Simulation summary

1. 6H-SiC [P63mc], neutral C vacancy (site 3 of 3), 48-atom cell, C-rich: LAK (remark: doubtful: it includes the strain energy of another functional's geometry) formation energy 5.05 eV
2. high-temperature clinoenstatite (MgSiO3) [C2/c], (001) surface, 9.8 Å film: r2SCAN calculated band gap 3.79 eV [measured: bulk MgSiO3 (enstatite, Pbca): band gap 8.8 eV (300 K, normal-incidence specular reflectance)]
3. Zr3MoN4 [P-6m2], (11-20) surface, 6.2 Å film: MACE-MPA-0 (machine-learned potential) surface energy 1.80 J/m2
4. RuPd2NiSi8 [Cm, no. 8]: MACE-MPA-0 (machine-learned potential) elastic Debye temperature 248.0 K